Within ωB97M-V//r2SCAN+rVV10, the reaction Cl* + H* → HCl(g) (recombinative desorption) at two neighbouring top atoms (Si-Cl and Si-H) on otherwise H-covered (0001) surface of 4H-SiC (0.98 nm² cell) (remark: not checked against measurements; its electronic state is in doubt) is found to have a reaction energy (to the separated products) of 4.65 eV.
one Nb atom on free-standing monolayer h-BN with a four-atom hole (one B and its three neighbours) (where it lands, in a periodic sheet of 68 atoms) was studied in r2SCAN+rVV10, where its highest filled level relative to the vacuum (on the atom's side) equals -3.71 eV and its lowest empty level relative to the vacuum (on the atom's side) equals -2.47 eV.